With r2SCAN+rVV10, we obtain for a Mg atom (in H2MgN; bonded to N, and to 2 O of the surface) of the adsorbed product of the step O-Mg(C5H5)* + NH3 → O-Mg(NH2)* + CpH (earlier: MgCp2 binds at O-H and loses Cp as CpH) on α-cristobalite SiO₂(101) surface with 4.9 single silanol groups per nm² (coverage 0.61 per nm²) (remark: the product may have lower forms) a d(Mg–N) of 1.90 angstrom, a minimum Mg–O bond distance to the substrate of 1.88 angstrom, a distance from Mg to the farthest surface O atom bonded to it of 2.06 angstrom and a vertical offset Δz from the highest non-H atom of the pre-adsorption surface of 0.9 angstrom.